Q: What does r²SCAN+rVV10 give for a free-standing (-101) slab of monoclinic (P21/c) ZrO2 with 8 cation layers (NH3 adsorbed on both faces, 1 per 35 Å² on each) (remark: not checked against measurements)?
A: The effective coordination number in cation layer 1 (counted from the surface, mean of both faces) is 5.7, the effective coordination number in cation layer 2 (counted from the surface, mean of both faces) is 6.8, the effective coordination number in cation layer 3 (counted from the surface, mean of both faces) is 6.7 and the effective coordination number in cation layer 4 (counted from the surface, mean of both faces) is 6.8.

Q: What does r²SCAN+rVV10 give for an unsupported 4-cation-layer (001) slab cleaved from ferroelectric o-HfO2 (Pca21) (polar axis along c, 2 H2O adsorbed on each surface per 26 Å² cell) (remark: not checked against measurements; it may have no barrier to the lower form; only metastable)?
A: The effective coordination number in cation layer 1 (counted from the polarization's positive face) is 6.7, the effective coordination number in cation layer 2 (counted from the polarization's positive face) is 6.4, the effective coordination number in cation layer 3 (counted from the polarization's positive face) is 6.5 and the effective coordination number in cation layer 4 (counted from the polarization's positive face) is 6.7.

Q: What does r²SCAN+rVV10 give for a free-standing (100) slab of monoclinic (P21/c) Hf0.5Zr0.5O2 with 5 cation layers (clean surfaces, Hf and Zr occupying alternate lattice planes) (remark: not checked against measurements)?
A: The effective coordination number in cation layer 1 (counted from the face with the higher vacuum level) is 5.2, the effective coordination number in cation layer 2 (counted from the face with the higher vacuum level) is 6.7, the effective coordination number in cation layer 3 (counted from the face with the higher vacuum level) is 6.8, the effective coordination number in cation layer 4 (counted from the face with the higher vacuum level) is 6.8 and the effective coordination number in cation layer 5 (counted from the face with the higher vacuum level) is 4.7.

Q: What does r²SCAN+rVV10 give for a free-standing (001) film of 10 cation layers cut from rutile (P42/mnm) TiO2 (2×2 cell, with 12 H2O taken up on each face per 84 Å² cell) (remark: not checked against measurements; some molecules are loosely bound and turn easily; sensitive to the arrangement of H)?
A: The effective coordination number in cation layer 1 (counted from the face with the higher vacuum level) is 5.5, the effective coordination number in cation layer 2 (counted from the face with the higher vacuum level) is 5.8, the effective coordination number in cation layer 3 (counted from the face with the higher vacuum level) is 5.9, the effective coordination number in cation layer 4 (counted from the face with the higher vacuum level) is 6.0, the effective coordination number in cation layer 5 (counted from the face with the higher vacuum level) is 6.0 and the effective coordination number in cation layer 6 (counted from the face with the higher vacuum level) is 6.0.